According to DD-PBE0 on HSE06 geometries, N on B's site next to a vacancy of B in h-BN (P63/mmc) (at the measured lattice, charge 0, spin 1/2, about Cs symmetry) has a sum of B atomic spin populations of 0.02 electrons and a sum of N atomic spin populations of 0.99 electrons.